Calculated properties

We ran r²SCAN on KScNb6Cl18 [R3] and found that its formation energy is -1.8 eV/atom. When Zn3V2TeO10 [P21/c] is calculated with r²SCAN, the formation energy is -2.0 eV/atom. When Ba3Mg4Ge4 [Immm] is calculated with r²SCAN, the formation energy is -0.5 eV/atom. We ran r²SCAN on CaScMgIn [F-43m] and found that its formation energy is -0.3 eV/atom. When TiCrSi2 [Pbam] is calculated with r²SCAN, the formation energy is -0.5 eV/atom. We ran r²SCAN on Na3Er2BiS6 [C2/m] and found that its formation energy is -1.7 eV/atom. We ran r²SCAN on Bi14MoO24 [P1] and found that its formation energy is -1.4 eV/atom. When Cu2AuSiS4 [I-42m] is calculated with r²SCAN, the formation energy is -0.4 eV/atom.